{"compound": "CuPN₂", "space_group": "I4̄2d, tetragonal", "system": "Mo on the P site (Mo_P), with 25% molybdenum", "method": "PBEsol+U+SOC", "total magnetic moment per cell [μ_B]": 0.942, "maximum magnitude of the site-projected orbital moment [μ_B]": 0.045}